Simulation summary

crystal & case & method & remark & molecular adsorption energy (negative if bound) [eV] \\
\hline
OH-terminated amorphous HfO2 (6.7 OH nm⁻²) & tetrakis(dimethylamido)hafnium adsorbed on a full inhibitor layer of benzenethiol (bound by PhSH + OH* → C6H5S* + H2O; 4.2 per nm²), less one molecule per cell,, surface cell area 1.19 nm² & HSE06-D3(BJ)//r2SCAN+rVV10 & not checked against measurements; one patch of a glass that a learned potential made & -0.97 \\
methylated amorphous SiO2 (a model of SiOCH), with 2.8 Si-CH3 and 1.4 OH per nm² & tricarbonyl(trimethylenemethane)ruthenium adsorbed on a full inhibitor layer of acetic acid (bound by AcOH + OH* → C2H3O2* + H2O; 0.7 per nm²), 1.45 nm² cell & rev-vdW-DF2//r2SCAN+rVV10 & not checked against measurements; one patch of a glass that a learned potential made; the slab may have a lower form & -0.46 \\
OH-terminated amorphous Al2O3 (7.2 OH nm⁻²) & Si3H8 adsorbed, surface cell area 1.11 nm² & optB88-vdW//r2SCAN+rVV10 & not checked against measurements; includes a surface proton's move; one patch of a glass that a learned potential made; the slab has a lower form & -0.96 \\
clean W(110) surface & bis(ethylcyclopentadienyl)ruthenium adsorbed on a full inhibitor layer of butanethiol (bound by BuSH → C4H9* + S* + ½ H2; 2.7 per nm²), surface cell area 1.48 nm² & r2SCAN+rVV10 & not checked against measurements & -0.92 \\
clean Pt(111) surface & tetrakis(ethylmethylamido)hafnium adsorbed, surface cell area 1.07 nm² & optB88-vdW//r2SCAN+rVV10 & not checked against measurements; crowded by its periodic images; its electronic state is in doubt & -3.65 \\
OH-terminated amorphous Ta2O5 (4.7 OH nm⁻²) & tricarbonyl(trimethylenemethane)ruthenium adsorbed on a full inhibitor layer of butanethiol (bound by BuSH + OH* → C4H9S* + H2O; 3.1 per nm²), less one molecule per cell,, surface cell area 1.27 nm² & rev-vdW-DF2//r2SCAN+rVV10 & not checked against measurements; one patch of a glass that a learned potential made; the slab has a lower form & -0.90 \\
clean Ru(0001) surface & tetrakis(dimethylamido)hafnium adsorbed on a full inhibitor layer of ethanethiol (bound by EtSH → C2H5S* + ½ H2; 6.3 per nm²), surface cell area 1.57 nm² & rev-vdW-DF2//r2SCAN+rVV10 & not checked against measurements & -0.49 \\
bare Cu(111) & (cyclopentadienyl)tris(dimethylamido)hafnium adsorbed on a full inhibitor layer of pivalic acid (bound by tBuCOOH → C5H9O2* + ½ H2; 3.4 per nm²), 1.48 nm² cell & r2SCAN+rVV10 & not checked against measurements & -0.62 \\